First-principles data

* InGaZnO4 in the amorphous phase, In atom (neighbours O at 2.08, 2.08, 2.09, 2.12 and 2.28 Å; nearest metal Ga at 3.00 Å; 2.53 Å from the defect) at an O vacancy holding two H (charge +1; as two H on metals; the missing O was bonded to 3 In and 1 Zn; nearest metals Zn at 1.7 Å, In at 2.3 Å, In at 2.3 Å, In at 2.5 Å and Zn at 3.0 Å): r2SCAN meta-GGA (remark: a learned potential made the glass; the structure isn't a minimum in HSE06; this form is never the stable one in HSE06) net s spin on the atom (in its PAW sphere) -0.001 electrons, net p spin on the atom (in its PAW sphere) 0.000 electrons, net d spin on the atom (in its PAW sphere) 0.001 electrons